1. low-density amorphous InGaZnO₄ (4.75 g/cm³), In atom (neighbours O at 2.11, 2.11 and 2.14 Å; nearest metal Zn at 3.33 Å; 2.36 Å from the defect) with the most spin in its sphere at an O vacancy (charge +1; the missing O was bonded to 1 In, 1 Ga and 2 Zn; nearest metals Zn at 2.1 Å, Ga at 2.2 Å, In at 2.4 Å, Zn at 2.9 Å and Zn at 2.9 Å): HSE06 on r2SCAN geometries (remark: not checked against measurements; a learned potential made the glass; this method's Ga and In couplings were 30 to 70% too small in two measured radicals; the isotropic part lacks core polarization; this form is never the stable one in HSE06) isotropic hyperfine interaction with the indium-115 nucleus 6998 MHz, ¹¹⁵In hyperfine coupling tensor principal component (smallest in magnitude) 6898 MHz, ¹¹⁵In hyperfine interaction along the principal axis of second-strongest coupling 6901 MHz, principal ¹¹⁵In hyperfine coupling constant of greatest magnitude 7194 MHz
2. 3C-gallium(III) phosphide, Liᵢ diffusion, path: the lowest for long-range travel, charge +1: HSE06 (remark: not checked against measurements) diffusion barrier 0.65 eV, migration volume (positive if pressure raises the barrier) 2.0 Å³, dE_m/dε for in-plane biaxial strain, (001) plane (ε > 0 in tension) -13 meV/%, (∂Em/∂ε)_min over orientations, uniaxial stress along [110], tension positive -17 meV/%, maximum strain derivative of the migration barrier over orientations, uniaxial stress along [110] (tensile strain positive) 4 meV/%
3. SiHF₃(ads) → SiF₃(ads) + H(ads) on Si-terminated IrSi(011) (axes b < a < c): harmonic transition-state theory on optB88-vdW//rev-vdW-DF2 (remark: the same calculation in rev-vdW-DF2 missed its lab check on barriers) log10 kf(200 °C) in s⁻¹ 10.5, log10 kf(300 °C) in s⁻¹ 10.7, log10 kf(400 °C) in s⁻¹ 10.8, lg(k_rev/s⁻¹) at 300 °C, site-normalised, unit coverages 1.6, log10 of the reactive sticking probability at 300 °C -2.0
4. the reaction TiI4* + Al* → TiI3* + AlI* on Al-terminated γ-TiAl(110): RPBE//rev-vdW-DF2 (remark: may include the slab's own magnetism; an adsorbed state has a lower form, perhaps behind a barrier; DFT didn't follow the whole path) E_act vs. separately adsorbed reactants 0.20 eV
5. Si-N bond breaking in silicon nitride (modeled by the cluster Si(NH₂)₃-NH₂) by an aqueous HF/HOAc etchant, 3 further explicit waters, etchant at 1 mol/L, its parts already together, associative path: ωB97M-V/C-PCM//B3LYP-D4 (remark: this method missed its lab check) Gibbs free energy of TS5 (H transfer) relative to the separated reactants at 25 °C -36.8 kJ mol⁻¹, G_rel of the 5th intermediate (adduct, T = 25 °C, referenced to separated reactants) -88.1 kJ mol⁻¹, relative free energy of TS6 (Si-N scission, 25 °C, isolated reactants = 0) -62.9 kJ mol⁻¹, Gibbs free energy of the product complex relative to the separated reactants at 25 °C -109.7 kJ mol⁻¹
6. wurtzite gallium(III) nitride, native Ga interstitial (Gaᵢ), charge +2, spin 1/2, about C3v symmetry, nucleus: N with 4 Ga at 1.93 to 1.95 Å, 5.85 Å from the atom with the most spin, mean of 3 alike: HSE06 (remark: the sign means little, as η is near 1) ¹⁴N NQCC 0.12 MHz, asymmetry parameter η 0.92
7. CF + Cl⁻ channel of DEA to gaseous CFCl: CCSD(T)//ωB97X-D3(BJ) (remark: not checked against measurements) thermodynamic threshold (T = 0 K) -0.15 eV
8. bare ruthenium(0001), reaction HfCl4 → HfCl4* (between the inhibitors) at a full inhibitor layer of ethanol (bound by EtOH → C2H5O* + ½ H2; 5.7 per nm²), 1.57 nm² cell, gas at 10 Pa: transition-state theory on rev-vdW-DF2//r2SCAN+rVV10 (remark: not checked against measurements; from a constrained structure, not a true saddle; the inhibitors move aside, over an unknown barrier; the top may be a constrained point on the way into the layer; with estimated vibrations) activation energy of the reaction from the adsorbed state, from the local Arrhenius slope at 250 °C 0.16 eV, log10 k_fwd (k_fwd in s⁻¹, adsorbed reactant) at 250 °C 10.5, log10 of the reverse rate constant in s⁻¹ at 250 °C -2.9, log10 of the probability of reaction per gas-surface collision at 250 °C -5.6